First-principles data

## Ir_4 on Si(111):CH3, one CH3 per outermost Si atom, lowest-lying isomer found, unreacted with the support
HSE06+D3(BJ)//r2SCAN+rVV10 results
remark: the same calculation in r2SCAN+rVV10 missed its lab check; may include a change of the surface itself; an atom lies within the surface; includes the cost of raising sunken adatoms to the surface; rests on an intact structure that is metastable against reacting with the surface
cluster binding energy per atom vs. separated adatoms on the surface (positive = bound): -0.30 eV

## 4H-SiC, Co_i, N↑ − N↓ equivalent to 2 μB at q = +1 and 1 μB at q = 0, higher-lying local minimum at q = +1
DD-r2SCAN results
remark: one charge is never the lowest (negative U)
mass-weighted displacement ΔQ between charge states +1 and 0: 1.86 amu^½ Å
peak atomic displacement for the +1/0 charge-state pair: 0.20 Å

## alpha-quartz SiO2, (C_O + N_O) complex, charge +1, C1 symmetry, local vibrational mode: the highest of 2, mainly a stretch of N-C
DFT-r2SCAN results
remark: its lab check passed, but had no case like this
harmonic ¹⁴N → ¹⁵N isotope shift for the defect N atom: -20.5 cm^-1
harmonic vibrational frequency shift on substituting ¹³C for the defect's ¹²C: -29.2 cm^-1

## beta-Si3N4, Be_Si
G₀W₀@r2SCAN + r2SCAN relaxation energies results
remark: the host's gap may be too narrow; not converged with the cell's size; not checked against measurements
(-1/-2) double acceptor level above the valence band: 1.75 eV

## tetragonal HfSiO4 (space group I4_1/amd), H_i, most stable configuration of each charge state
DFT-r2SCAN results
remark: not checked against measurements
(+1/-1) transition level above the valence band: 3.86 eV
pressure derivative of the (+1/-1) level position above the valence-band maximum: 3 meV/GPa
rate of change with pressure of E_C − E_T for the (+1/-1) level: 21 meV/GPa

## amorphous In-Zn mixed oxide with a molar In-to-Zn ratio of 1:1, In atom (neighbours O at 2.04, 2.05, 2.06 and 2.20 Å; nearest metal In at 3.05 Å; 2.26 Å from the defect) at an O vacancy (charge +1; the missing O was bonded to 4 In; nearest metals In at 2.1 Å, In at 2.3 Å, In at 2.4 Å, In at 2.4 Å and Zn at 3.3 Å)
HSE06 on r2SCAN geometries results
remark: not checked against measurements; a learned potential made the glass; it may ionize in a larger cell; this method's Ga and In couplings were 30 to 70% too small in two measured radicals; the isotropic part lacks core polarization; this form is never the stable one in HSE06
a_iso(¹¹⁵In): 595 MHz
weakest principal hyperfine coupling to the indium-115 nucleus: 571 MHz
¹¹⁵In hyperfine interaction along the principal axis of second-strongest coupling: 572 MHz
strongest principal hyperfine coupling to the indium-115 nucleus: 642 MHz

## a-Ga2O3, O atom (neighbours Ga at 1.84 Å (which has 4 O), Ga at 1.90 Å (5 O), Ga at 1.94 Å (3 O); 2.7 Å from the defect) at an O vacancy (charge +1; the missing O was bonded to 3 Ga; nearest metals Ga at 1.9 Å, Ga at 2.2 Å, Ga at 2.6 Å, Ga at 2.7 Å and Ga at 2.9 Å)
LAK on r2SCAN geometries results
remark: a learned potential made the glass; this form is never the stable one in HSE06
site-projected s spin magnetisation (PAW sphere): 0.013 electrons
p-projected spin density integrated over the atomic PAW sphere: 0.053 electrons

## the reaction CH2CHCHCHCCH* → CHCHCHCHCCH* + H* on Al-terminated θ-CuAl2(001)
rev-vdW-DF2 results
TS C···H distance (bond cleavage): 1.57 Å
magnitude of the TS imaginary frequency with the slab atoms held fixed: 1345 cm^-1
q_ads(TS), net Bader charge: -3.72 e
zero-point energy correction to the forward activation energy: -0.19 eV

## amorphous mixed oxide of indium, gallium and zinc in the atomic proportions 5:1:3, O atom (bonded to 4 In; 2.50 Å from the defect) at interstitial H (charge -1; as H on metal; nearest metals In at 2.0 Å, In at 2.1 Å, In at 2.3 Å, Zn at 2.8 Å and Ga at 3.4 Å)
DFT-r2SCAN results
remark: not checked against measurements; a learned potential made the glass; usually not the lowest form at this charge; without the cell's charged background, about 0.2 eV higher per unit of positive charge; with the core hole its sign may differ
initial-state O 1s core-level binding energy shift relative to the O average in the defect-free film: 0.04 eV
defect-induced initial-state shift in the O 1s binding energy of the same atom: 0.14 eV

## the reaction CF2C(O)CC(CF3)O* → CF3C(O)CCO* + CF2* on Ir(211)
optB88-vdW//rev-vdW-DF2 results
remark: the same calculation in rev-vdW-DF2 missed its lab check
activation barrier relative to the adsorbed reactant: 0.65 eV

## clean W(110), tetrakis(dimethylamido)hafnium adsorbed on a full inhibitor layer of trichloro(propyl)silane (bound by Si(nPr)Cl3 → SiC3H7* + 3 Cl*; 1.3 per nm²), 1.48 nm² supercell
transition-state theory on r2SCAN+rVV10 results
remark: not checked against measurements; the inhibitors move aside, over an unknown barrier; with estimated vibrations
k_B T² d ln k_des/dT for molecular desorption at 250 °C: 1.64 eV
log10 of the prefactor of molecular desorption in s⁻¹ at 250 °C: 23.7
base-10 logarithm of the rate constant for desorption of the intact molecule in s⁻¹ at 150 °C: 4.1
base-10 logarithm of the rate constant for desorption of the intact molecule in s⁻¹ at 250 °C: 7.9
base-10 logarithm of the rate constant for desorption of the intact molecule in s⁻¹ at 350 °C: 10.4

## alpha-Al2O3, (Si_Al + H_i) complex, charge -1, spin 1/2, about C3 symmetry, nucleus: Al with 6 O at 1.84 to 1.98 Å, 3.2 Å from the atom with the most spin, mean of 3 alike
PBEsol on HSE06 geometries results
remark: the isotropic part lacks core polarization
a_iso(²⁷Al): 12.4 MHz
²⁷Al anisotropic hyperfine constant b (A∥ = a + 2b): 0.87 MHz

## the gas-phase ion-pair formation e⁻ + MoCp2H → MoCpH⁺ + Cp⁻ + e⁻
r2SCAN-D4//ωB97X-D3(BJ) results
remark: not checked against measurements
thermochemical threshold at 0 K: 9.39 eV

## Ru(0001), with a quarter layer of O in hcp hollows (2×2), Ga atom (bonded to 3 C, and to O of the surface) of intact adsorbed GaMe3, coverage 0.99 per nm²
r2SCAN on r2SCAN+rVV10 geometries results
remark: at best metastable, as a reacted form is lower
ground-state q_Bader(Ga): 1.33 e
Bader charge of Ga with the core hole (hole charge included): 1.60 e
Bader electron gain ΔN of the adsorbate in response to core ionization (overestimates the transferred charge): 0.38

## Rh (space group Fm-3m), in tension along [111], other stresses relaxed
DFT-PBEsol results
remark: past the first instability in r2SCAN
true stress at 10% elongation: 34.6 GPa
true stress at 12.5% elongation: 38.4 GPa
true stress at 15% elongation: 40.8 GPa
true stress at 17.5% elongation: 42.3 GPa
true stress at 20% elongation: 43.0 GPa
true stress at 22.5% elongation: 42.9 GPa

## the reaction Ti(NH)I4* → Ti(HI)NI3* on N/Ti-terminated TiN(100)
harmonic transition-state theory on rev-vdW-DF2 results
remark: this method missed its lab check on barriers; a much lower path may exist; only an estimate, as no saddle converged
log10 k_fwd (s⁻¹) at 200 °C: -29.9
log10 k_fwd (s⁻¹) at 300 °C: -22.3
log10 k_fwd (s⁻¹) at 400 °C: -17.0
300 °C reverse rate constant, log10(k/s⁻¹): -12.8

## gas-phase dissociative ionization e⁻ + InH2(NHMe) → InH(NHMe)⁺ + H + 2 e⁻
B2GP-PLYP-D3(BJ)//ωB97X-D3(BJ) results
remark: not checked against measurements
thermochemical threshold at 0 K: 9.47 eV

## periclase (MgO), nitrogen diffusing interstitially, path: the lowest for long-range travel, charge -1
DFT-PBEsol results
remark: not checked against measurements
migration energy: 1.22 eV

## isolated slab with 6 metal-atom layers built from bulk P21/c HfO2 in the (001) orientation, 2 added O (peroxo) per side per 26 Å² cell
r2SCAN+rVV10 results
remark: not checked against measurements
relative change in interlayer spacing from the bulk value for cation layers 1 and 2 (layer 1 at the surface, mean of the two faces): 1.1 %
relative change in interlayer spacing from the bulk value for cation layers 2 and 3 (layer 1 at the surface, mean of the two faces): 1.3 %
relative change in interlayer spacing from the bulk value for cation layers 3 and 4 (layer 1 at the surface, mean of the two faces): 1.1 %

## electron-impact fragmentation of CuCl(OH2) gas into the anion CuCl⁻ and the cation H2O⁺
CCSD(T)//ωB97X-D3(BJ) results
remark: not checked against measurements
thermochemical threshold at 0 K: 12.51 eV

## the gas-phase dissociation AlMe(NMe3) → Al(NMe3) + CH3
B2GP-PLYP-D3(BJ)//ωB97X-D3(BJ) results
remark: not checked against measurements
bond dissociation energy at 0 K: 2.88 eV

## clean NiAl(110), intact adsorbed AlMe3, surface concentration Γ = 1.08 nm⁻²
r2SCAN on r2SCAN+rVV10 geometries results
work function Φ of the adsorbate/substrate system: 4.69 eV

## gas-phase dissociation MoCl5(OMe2) → MoCl5 + Me2O
PBE0-D3(BJ)//ωB97X-D3(BJ) results
remark: not checked against measurements
bond dissociation energy at 0 K: 0.60 eV

## (10-10)-oriented GaN whose outermost Ga atoms each carry one OH and whose outermost N atoms each carry one H
PBEsol ΔSCF on r2SCAN+rVV10 geometries results
remark: its lab check passed, but had no case like this; its calibration, in a metal, may not carry over
interior Ga 2p3/2 BE (depth ≈ 6 Å, vs. E_vac, one-point calibration to experiment): 1121.91 eV